Computed values

orthorhombic V6Mo3ZnRu2 in No. 71 by r²SCAN -> density 8.618 g/cm³, mean distance to the nearest neighbour 2.593 Å, lattice constant a 4.263 Å, lattice constant b 6.070 Å, lattice constant c 12.82 Å, mean distance from the Ru site to its 8 nearest neighbours 2.606 Å
orthorhombic FeRhPt4 in No. 38 by PBEsol -> density 18.08 g/cm³, mean distance to the nearest neighbour 2.706 Å, lattice constant a 4.462 Å, lattice constant b 8.193 Å, lattice constant c 4.719 Å, mean distance from the Pt site to its 12 nearest neighbours 2.731 Å
tetragonal ordered Cs2Te0.5Se0.5 in No. 123 by HSE06 -> density 3.714 g/cm³, mean distance to the nearest neighbour 3.731 Å, lattice constant a 6.143 Å, lattice constant c 8.745 Å, mean distance from the Cs site to its 10 nearest neighbours 4.121 Å
CsCuS in Cmcm by HSE06 -> density 3.223 g/cm³, mean distance to the nearest neighbour 2.600 Å, lattice constant a 6.948 Å, lattice constant c 5.623 Å, mean distance from the S site to its 2 nearest neighbours 2.153 Å
monoclinic PdCuO2 in No. 12 by r²SCAN -> density 6.558 g/cm³, mean distance to the nearest neighbour 1.873 Å, lattice constant a 11.85 Å, lattice constant b 3.032 Å, lattice constant c 6.222 Å, β of the conventional cell 113.7 °
cubic ZrMoV4 in No. 216 by PBEsol -> density 7.277 g/cm³, mean distance to the nearest neighbour 2.651 Å, lattice constant a 7.093 Å, mean distance from the Mo site to its 16 nearest neighbours 2.973 Å
tetragonal Y6Cd2AlIn3 in No. 107 by r²SCAN -> density 6.045 g/cm³, mean distance to the nearest neighbour 3.212 Å, lattice constant a 5.244 Å, lattice constant c 22.57 Å, mean distance from the Cd site to its 8 nearest neighbours 3.218 Å
CdTa3B8 in P6/mmm by PBEsol -> density 10.51 g/cm³, mean distance to the nearest neighbour 2.022 Å, lattice constant a 3.067 Å, lattice constant c 14.39 Å, mean distance from the Cd site to its 12 nearest neighbours 2.870 Å